Compound, Symmetry, Case, Functional, Remark, Result
Si(110) covered with hydrogen except at the reacting site, -, "band of the Si-H stretch of SiH bonded to Ge and two Si (one mode per cell) beside the reacting site before the step SiH2Cl2(g) → SiHCl2* + H* (at two bonded surface atoms (bare Ge and bare Ge)), computational cell 1.3 nm² in area", rev-vdW-DF2, -, mean length of the bonds involved in the stretch 1.511 Å
OH-terminated α-cristobalite SiO₂(101) with 4.9 single Si-OH groups per nm², -, "band of the Si-O stretch of OH bonded to Si (2 modes per cell) at the reacting site after the step Ge-O-H* + Hf(NMe2)4 → Ge-O-Hf(NMe2)3* + HNMe2 (earlier: GeCl4 binds at O-H and loses Cl as HCl, then H2O replaces the grafted group's Cl with OH, releasing HCl (three times)), computational cell 1.6 nm² in area", PBEsol, the product may have lower forms, mean length of the bonds involved in the stretch 1.626 Å
zinc-blende cadmium sulfide, F4̄3m, "Mn interstitial defect, growth conditions chosen to minimise the dopant's formation energy, Mn chemical potential -0.77 eV referenced to the element", r2SCAN with HSE06 band edges, a lower state may be missing; not checked against measurements, charge-state +2 formation energy (EF at the VB maximum) -1.99 eV; formation energy (EF = Eg/2) 0.12 eV
C, Fd-3m, "Pd on C's site, charge +1, spin 1/2, about C3v symmetry, nucleus: C with 4 C at 1.54 to 1.57 Å, 2.55 Å from the atom with the most spin, mean of 6 alike", PBEsol on HSE06 geometries, -, A_iso(¹³C) 4.90 MHz; dipolar ¹³C hyperfine coupling constant T (A∥ = a_iso + 2T) 1.22 MHz; local spin population from Voronoi analysis 0.009 electrons
N vacancy near the interface of a SiO₂ layer on the polar faces of GaN, -, "at a depth of 5.9 Å in GaN, measured from interface 2 between its N face (0001̄) and SiO₂", TASK, one site in one model; shallow levels aren't counted, preferred charge state in the p-type limit (Fermi level at the GaN VBM) 3 e; equilibrium charge state with EF at the conduction band edge of GaN -1 e
titanium disilicide, Cmcm, "substitutional Cd on the Si site, lowest-energy inequivalent site", r²SCAN, -, Bader charge on Cd -0.21 e; local magnetic moment on Cd 0 Bohr magnetons; V_rel 8.3 Å^3; shortest cadmium-silicon distance 2.58 Å; shortest cadmium-titanium distance 2.77 Å
gaseous GaCpMe2, -, name: (cyclopentadienyl)dimethylgallium, B2GP-PLYP-D3(BJ)//ωB97X-D3(BJ), not checked against measurements, adiabatic electron affinity Eea 0.11 eV; anion vertical electron detachment energy (VEDE) 1.14 eV
bulk Si (Fd-3m) containing Zn_Si defects at a site fraction of 1.56% (7.7×10²⁰ cm⁻³), -, "neutral dopants arranged periodically, fixed undoped r2SCAN cell, without spin-orbit interaction", TASK on r2SCAN geometries, not checked against measurements; one dopant per cell can't show mixed charge states, p/NA 2
"hydroxylated monoclinic HfO2(-111), with 2.3 terminal OH and 2.3 bridging OH per nm²", -, "Cl atom (bonded to In, and to Hf of the surface; one of 2 alike) of intact adsorbed InCl3, coverage 0.76 per nm²", r2SCAN on r2SCAN+rVV10 geometries, -, "ground-state Bader charge of Cl -0.64 e; net Bader charge of the core-ionized chlorine atom, core-hole charge included 0.06 e; Bader electrons gained by the adsorbate upon core-hole creation (overestimates the charge transfer) 0.21; max–min spread in initial-state Cl 2p3/2 chemical shifts among like atoms 0.13 eV"
fluorinated anatase TiO₂(101) with an F coverage of 10.3 nm⁻², -, "ligand transfer F* + AlCl(CH3)2 → CH3* + AlFCl(CH3), which hands CH3 to a top Ti atom (originally bonded to 4 O and 2 F), periodic surface cell, 1.16 nm² in area", HSE06-D3(BJ)//r2SCAN+rVV10, not checked against measurements, "overall reaction energy, separated reactants to separated products -0.12 eV; ΔE from separated reactants to adsorbed products, prior to desorption -0.84 eV; E_des(product) 0.72 eV"
gas-phase ion-pair formation e⁻ + CrCp(NH2) → Cr(NH2)⁺ + Cp⁻ + e⁻, -, -, r2SCAN-D4//ωB97X-D3(BJ), not checked against measurements, thermochemical threshold at 0 K 8.64 eV
reaction Rh(EtCp)(cod)* → Rh(cod)* + (EtCp)* on Rh(111) precovered with 7.6 O per nm², -, "1.57 nm² cell, cod: 1,5-cyclooctadiene", rev-vdW-DF2, "this method missed its lab check on clean surfaces' barriers; the layer has a lower arrangement that the search missed; the layer rearranges into a higher form than its reference, and a lower one may exist; the search may have missed a lower arrangement of the layer; any barrier to entering the layer is left out; the saddle is mainly another motion than the bond's breaking", ETS − E(gas-phase reactant) -0.10 eV